Simulation summary

PET-OMAD-S (machine-learned potential) gives ScRhZnCd3 (R3m) a heat of formation of -0.2 eV atom⁻¹.
PBEsol gives Cu2GaAlSe2S2 (P1) a heat of formation of -0.6 eV atom⁻¹.
r²SCAN+D4 predicts that Ba4P2IBr (P2/m) has a heat of formation of -1.8 eV atom⁻¹.
mBEEF gives WTaNb2C2 (P3m1) (remark: doubtful: it includes the strain energy of another functional's geometry) a heat of formation of -0.4 eV atom⁻¹.